Compound & Space group & System & Theory & Result \\
\hline
tetragonal IrAgNi$_2$Al$_4$ & I4mm & - & r2SCAN & density of states within about 0.2 eV of the Fermi level 0.410 states/eV per atom; shear modulus (Hill average) 57.78 GPa; Young's modulus (Hill average) 155.4 GPa; elastic constant C11 275.6 GPa; elastic constant C12 80.09 GPa; elastic constant C13 147.4 GPa \\
tetragonal Fe$_2$PtMnNi$_4$ & P4/mmm & - & r2SCAN & density of states within about 0.2 eV of the Fermi level 0.593 states/eV per atom; spin polarisation near the Fermi level -53.68 %; largest spin moment on one atom 3.604 μB; orbital moment of the most magnetic element 0.011 μB \\
Ba5Se2I6 & C2/m & - & r2SCAN+rVV10 & mean distance from the Ba site to its first shell of neighbours 3.245 Å \\
C4H6Se4 & P21/c & - & HSE06+D3(BJ) & density of states within about 0.4 eV of the Fermi level 0.095 states/eV per atom \\
tetragonal YTiPt$_2$ & P4/mmm & at the lattice parameters of YHfPt$_2$ & SCAN+rVV10 & density of states within about 0.2 eV of the Fermi level 0.730 states/eV per atom; mean Fermi velocity 4.131 10⁵ m/s \\
cubic Nb$_2$MoAl & Fm$\bar{3}$m & - & LDA & density of states within about 0.4 eV of the Fermi level 0.912 states/eV per atom \\
trigonal Ca$_2$Al$_2$Se$_5$ & P$\bar{3}$m1 & - & LDA & calculated band gap 0.7 eV \\
tetragonal GeBr$_4$ & I$\bar{4}$2m & P = 3 GPa & HSE06+D3 & calculated band gap 3.9 eV \\
tetragonal CaHF & P4/nmm & - & r2SCAN & formation energy -2.4 eV per atom \\
trigonal Mg$_3$Pd$_4$Ga$_2$ & P$\bar{3}$m1 & (0001) biaxial strain, ε$_∥$ = +2.4%, ε$_⊥$ = 0 & r2SCAN & mean in-plane stress, positive in tension 5.884 GPa \\
Ni12AlAgCu2 & P-1 & +1.5% biaxial strain in the (010) plane & EAM (force field) & volume 12 Å³ per atom \\
CaRhC & P42/mmc & - & r2SCAN & calculated band gap 0.0 eV \\
tetragonal NaLaTi$_2$O$_6$ & P4/mmm & P = 5 GPa & AM05 & calculated band gap 2.0 eV \\
B4BiAsSb2 & Amm2 & +1.6% biaxial strain in the (001) plane & PBEsol & onset of strong absorption (10 per μm) 2.417 eV; reflectance at 589 nm 38.62 %; refractive index at 589 nm 4.280; extinction coefficient at 589 nm 0.122; refractive index at 193 nm 1.375; extinction coefficient at 193 nm 3.170 \\
Al2SeSCl2 & Pm & +1.2% uniaxial strain along [010] & MN12-SX & calculated band gap 4.8 eV \\
orthorhombic Ti$_3$Nb$_2$Ru$_3$ & Cmmm & - & PBEsol & volume 15 Å³ per atom \\